O vacancy in the vicinity of the a-InGaZnO4/a-Al2O3 interface (at a depth of 2.0 Å in amorphous Al2O3 from interface 2, 2-fold coordinated by Al) was studied in HISS (remark: one site in one model; one charge is only metastable; not converged with the cell's size; a lower structure may be missing; the same calculation in HSE06 missed its lab check), where its +2/+1 trap level above the valence band edge of amorphous InGaZnO4 equals 5.49 eV and its +2/0 trap level above the valence band edge of amorphous InGaZnO4 equals 4.53 eV.

V_O + N near the interface of a-SiO2 on a-InGaZnO4 (a-InGaZnO4 side of interface 1, d = 6.4 Å) was studied in r2SCAN (remark: one site in one model; a metastable level in HSE06; the glass itself may hold the carrier; the same calculation in HSE06 missed its lab check), where its 0/-1 trap level above the valence band edge of amorphous InGaZnO4 equals 0.92 eV.